Simulation summary

formula, symmetry, method, density of states within about 0.2 eV of the Fermi level [states/eV per atom]
orthorhombic NbSi2, "Cmcm, No. 63", DFT (LDA), 0.414